With DFT-r2SCAN, we obtain for a Zn atom (bonded to 5 O; 3.03 Å from the defect) at interstitial H (charge +1; as a hydroxyl; nearest metals Ga at 2.3 Å, Ga at 2.7 Å, Zn at 2.7 Å, In at 2.8 Å and Zn at 3.0 Å) in amorphous InGaZnO4 cooled from the melt at 270 K/ps (remark: not checked against measurements; a learned potential made the glass; without the cell's charged background, about 0.2 eV higher per unit of positive charge; with the core hole its sign may differ) an initial-state Zn 1s core-level shift (CLS) from the mean Zn binding energy in the defect-free film of -0.02 eV and an initial-state Zn 1s core-level shift (CLS) from the same atom's binding energy in the pristine structure of 0.15 eV.
Calculations on Ta on Ti's site in TiN (space group Fm-3m) (rich limits set by the pure elements or spontaneous vacancies, ignoring other compounds) with PBEsol on r2SCAN geometries (remark: not checked against measurements) yield a Ta impurity formation energy in the Ti-rich limit, referenced to bulk Ta of 0.42 eV and a Ta impurity formation energy in the N-rich limit, referenced to bulk Ta of -2.11 eV.
Calculations on WGe2 (space group Pnma) (r2SCAN structure, axes b < a < c) with r2SCAN+SOC yield an average Fermi velocity of 3.43 ×10⁵ m/s.
With PBE0-D3(BJ), we obtain for the gas-phase reaction MoCpMe(CO)3 + SiH4 → MoCpH(CO)3 + SiH3Me (remark: not checked against measurements; oxidative addition wasn't searched) a one-step barrier height in enthalpy at 298 K with respect to the free reactants of 180.9 kJ mol⁻¹ and an entropy of activation at 298 K and 1 bar (elementary step, from separated reactants) of -146 J/(mol K).
Calculations on a pair made of boron incorporated on the silicon sublattice and phosphorus incorporated on the silicon sublattice in beta-Si3N4 (space group P63/m) (charge -1, spin 1/2, about C1 symmetry, nucleus: P with 4 N at 1.67 to 1.79 Å, part of the defect and with the most spin) with DD-PBE0 on HSE06 geometries (remark: this charge is never the stable one; the isotropic part lacks core polarization) yield a ³¹P Fermi contact hyperfine constant of 775 MHz and a ³¹P dipolar HFC A_dip (A∥ = A_iso + 2A_dip) of 112 MHz.
With DFT-r2SCAN, we obtain for an In atom (bonded to 6 O; 3.16 Å from the defect) at interstitial H (charge -1; as a hydroxyl; nearest metals In at 2.6 Å, In at 2.7 Å, In at 2.7 Å, In at 3.2 Å and In at 3.2 Å) in non-crystalline In2O3 (remark: such values missed their lab check, which had only other elements; a learned potential made the glass; it may ionize in a larger cell; metals trap two of the electrons, and in HSE06 such forms are almost never as stable as charge +1; includes a lasting rearrangement of the glass) a C_Q (e²qQ/h) of ¹¹⁵In of -130 MHz and a η (EFG) of 0.49.
With rev-vdW-DF2, we obtain for the band of the antisymmetric C-H stretch of CH3 bonded to Si (2 modes per cell) at the reacting site after the step SiH3CH3(g) → SiH2CH3* + H* (at neighbouring atoms of two dimers in one row (bare Ge and bare Ge)) on silicon (001) (clean, 2x1 reconstruction) (simulation cell of 2.4 nm²) (remark: the product may have lower forms) an avg. bond length (stretching bonds) of 1.103 angstrom.
Calculations on hydrogen incorporated on the arsenic sublattice in InAs with DD-RSH-CAM (remark: this charge state isn't settled) yield a distance between H and its nearest neighbor In in the +2 charge state of 2.06 angstrom, a distance of the H atom from the lattice site, charge +2 of 0.96 angstrom, a distance between H and its nearest neighbor In in the 0 charge state of 1.79 angstrom and a distance of the H atom from the lattice site, charge 0 of 1.05 angstrom.
With transition-state theory with Eckart tunneling on ωB97M-V//ωB97X-D3(BJ), we obtain for the gas-phase protolysis Ru(C2H5)Cp(CO)2 + CH3OH → Ru(C2H5)(CH3O)(CO)2 + CpH (remark: this method missed its lab check on rates; part of the path wasn't followed, so the barrier may be higher) a log₁₀ of the second-order rate constant (cm³ molecule⁻¹ s⁻¹) in the infinite-pressure limit at 100 °C of -34.7, a log₁₀ of the second-order rate constant (cm³ molecule⁻¹ s⁻¹) in the infinite-pressure limit at 200 °C of -30.4, a log₁₀ of the second-order rate constant (cm³ molecule⁻¹ s⁻¹) in the infinite-pressure limit at 300 °C of -27.7 and a log₁₀ of the second-order rate constant (cm³ molecule⁻¹ s⁻¹) in the infinite-pressure limit at 400 °C of -25.7.
With r2SCAN-D4/SMD//B3LYP-D4, we obtain for the aqueous oxidation of the Ge-Si bond of Ge(SiH3)(OH)2-SiH3 (a cluster model of SiGe) by peracetic acid (3 further explicit waters, etchant at 1 mol/L, multistep oxidation) (remark: this method missed its lab check) a ΔG of the product complex vs. separated reactants (25 °C) of -434.9 kJ mol⁻¹.
With r2SCAN+rVV10, we obtain for Gd-Ta co-doped m-ZrO2 (P21/c), 3.12 cat% Gd and 3.12 cat% Ta (unstressed, disorder represented by a single Zr30GdTaO64 quasirandom cell) a mean Born dynamical charge of Gd of 4.02 e, a mean Born dynamical charge of Zr of 5.31 e, a mean Born dynamical charge of Ta of 6.30 e and a mean Born dynamical charge of O of -2.65 e.
Calculations on polar orthorhombic (Pca21) HfO2 with Y on 6.25% of the cation sites and F on 3.12% of the anion sites (stress-free, one quasi-random Hf30Y2O62F2 cell, lowest unconstrained path found for polarization reversal in 32 formula units) with HSE06 on r2SCAN+rVV10 geometries yield a theoretical band-gap energy (at the transition state) of 6.18 eV.
With TASK on r2SCAN geometries, we obtain for GaAs (F-43m) with a substitutional germanium concentration of 1.4×10²¹ cm⁻³ (6.25% of the arsenic sublattice) (without spin-orbit coupling, periodic arrangement of neutral dopant atoms, undoped bulk r2SCAN cell dimensions) (remark: the same calculation in HSE06 missed its lab check) an increase in the optical absorption threshold energy of 0.536 eV, a hole conductivity effective mass of 0.412 m0 and a bare plasma frequency ωp of 2.14 eV.
Calculations on one NH3 molecule in amorphous SiO2 of low density with transition-state theory on r2SCAN on r2SCAN+rVV10 geometries (remark: not checked against measurements; the glass is a bond-switching model; may hold only below about 10^2 Pa; uncertain by an order of magnitude or more; a real film may be far more permeable; in some cells the top is approximate, as no saddle converged, or what the saddle joins is unconfirmed, or a lower path may be missing, or one of the path's saddles is unconfirmed, so the barrier may be too low) yield a median log10 gas permeability over 5 cells (mol·m⁻¹·s⁻¹·Pa⁻¹, dilute limit, 25 °C) of -16.0.
With r2SCAN+rVV10, we obtain for a capacitor at V = 0 (film: wurtzite Al0.67Sc0.33N (0001), both electrodes: TiN (111) with Ti termination) (8 cation planes thick, ordered alloy with zigzag chains of the rarer cation, rock-salt TiN strained to fit the film, abrupt single-domain model, with 1 N added for each outermost cation at its top interface, polarized away from the top interface, at the interface that the polarization points away from) (remark: not checked against measurements; the electrode is strained by up to 5.6%; an electrode reconstructed) an interlayer spacing between the last cation layer of the film and the first electrode layer of 3.51 angstrom, a buckling Δz of the first electrode plane of 2.37 angstrom, an areal Bader charge density of the nearer half of the electrode of 19.68 e/nm², a ⟨q_Bader⟩ of the film's outermost N atoms of -1.80 e and a max. height of film N above the film's terminating cation layer of 3.19 angstrom.
Calculations on the reaction O-H* + AlMe2(OiPr) → O-AlMe2* + iPrOH (AlMe2(OiPr) = isopropoxodimethylaluminium) on non-crystalline HfO2 with 6.7 surface OH groups per square nanometer (supercell area of 1.19 nm²) with rev-vdW-DF2//r2SCAN+rVV10 (remark: not checked against measurements; one patch of a glass that a learned potential made) yield an adsorbed-product state energy with respect to the isolated reactants of -2.01 eV, a reaction energy from the separated reactants to the separated products of -1.48 eV and a desorption energy of the gaseous by-product of 0.53 eV.